DFT results

CaAgYZn (P4mm) by PET-OMat-S (machine-learned potential) => Hill-averaged shear modulus G$_H$ 25.45 GPa, E$_{VRH}$ 64.26 GPa, C11 69.90 GPa, C12 34.28 GPa, C13 31.52 GPa, C33 71.16 GPa
GaAl$_3$As$_2$BiSb (Cm) by PET-OMAD-S (machine-learned potential) => Hill-averaged shear modulus G$_H$ 27.42 GPa, E$_{VRH}$ 70.40 GPa, highest Γ-point phonon frequency of the simulation cell 341.0 cm^-1, energy relative to the composition-weighted average of GaAl$_3$As$_2$Sb$_2$ and GaAl$_3$As$_2$Bi$_2$ in their Cm forms 2.629 meV per atom, isotropic Poisson ratio (VRH) 0.284, longitudinal acoustic velocity (polycrystalline average) 4.277 km/s
Ca$_6$SnO$_8$ (Fm$\bar{3}$m) by rigid-ion Morse (force field) => Hill-averaged shear modulus G$_H$ 60.49 GPa, E$_{VRH}$ 152.0 GPa, C11 208.8 GPa, C12 51.61 GPa, C44 50.73 GPa, isotropic Poisson ratio (VRH) 0.256
Zr$_6$PtBi$_2$ (P$\bar{6}$2m) by SevenNet-l3i5 (machine-learned potential) => Hill-averaged shear modulus G$_H$ 23.51 GPa, E$_{VRH}$ 65.68 GPa, C11 143.3 GPa, C12 105.7 GPa, C13 91.84 GPa, C33 111.2 GPa